Formula & Space group & Method & Lowest optical-branch frequency at the BZ center (negative for an imaginary mode) [cm⁻¹] \\
\hline
tantalum tungsten molybdenum nitride (TaW$_2$MoN$_4$) & P3m1, no. 156 & PET-OMAD-S (machine-learned potential) & 49.05 \\